DFT results

IrCoGeSi (space group P21), (100) surface, 9.3 Å film / LDA / density of states within about 0.2 eV of the Fermi level 0.844 states/eV per atom
Al4P2S3, (11-20) film, about 8 Å thick (on the ordered crystal's own axes), with Se for the outermost S / GGA-PBE (remark: doubtful) / density of states within about 0.2 eV of the Fermi level 0.564 states/eV per atom
hexagonal Li5Mg (space group P-62m, No. 189) / RPBE / density of states within about 0.2 eV of the Fermi level 0.464 states/eV per atom
WMoSi4, (100) film, about 9 Å thick ({110} on the underlying tetragonal axes), with Nb for the outermost Mo / GGA-PBE / density of states within about 0.2 eV of the Fermi level 0.501 states/eV per atom
tetragonal BaSrSi4 (space group I-4m2, No. 119) / GGA-PBEsol / density of states within about 0.2 eV of the Fermi level 0.293 states/eV per atom
MnRhP4 (space group P2/m) / GGA-PBEsol / density of states within about 0.2 eV of the Fermi level 0.307 states/eV per atom / spin polarisation near the Fermi level -29.64 % / largest spin moment on one atom 0.160 μB
tetragonal TiZrN2 (space group P4/mmm, No. 123), (1 1 0) face, 11.0 Å film / GGA-PBEsol / density of states within about 0.2 eV of the Fermi level 0.432 states/eV per atom
Fe3Ni2, film with its surfaces parallel to the (0001) planes, about 8 Å thick ({111} on the underlying cubic axes), with W for the outermost Fe / GGA-PBEsol / density of states within about 0.2 eV of the Fermi level 1.180 states/eV per atom / spin polarisation near the Fermi level -23.82 % / largest spin moment on one atom 2.507 μB
fluorite-type CoSi2 (space group Fm-3m), (111) surface, 18.4 Å film / optB86b-vdW / density of states within about 0.2 eV of the Fermi level 0.482 states/eV per atom
NbWMo (space group Fmm2), (010) surface, 4.5 Å film / GGA-PBE / density of states within about 0.2 eV of the Fermi level 1.037 states/eV per atom
tetragonal CoPtSi4 (space group P4/mmm, No. 123), (1 0 1) face, 6.4 Å film / GGA-PBE / density of states within about 0.2 eV of the Fermi level 0.222 states/eV per atom
Li2Pt3B (space group P4332), (001) surface, 5.1 Å film / GGA-PBEsol / density of states within about 0.2 eV of the Fermi level 0.322 states/eV per atom
Co2CSe (space group Pmn21), (100) surface, 4.2 Å film / AM05 / density of states within about 0.2 eV of the Fermi level 1.060 states/eV per atom
ZnSnSb2 (space group P-4m2), (001) surface, 14.1 Å film / GGA-PBEsol (remark: doubtful) / density of states within about 0.2 eV of the Fermi level 0.302 states/eV per atom
Cr (space group Im-3m), (001) surface, 5.6 Å film / rev-vdW-DF2 (remark: doubtful) / density of states within about 0.2 eV of the Fermi level 1.497 states/eV per atom
1T-NiTe2 (space group P-3m1), (10-10) surface, 16.6 Å film / GGA-PBEsol / density of states within about 0.2 eV of the Fermi level 0.556 states/eV per atom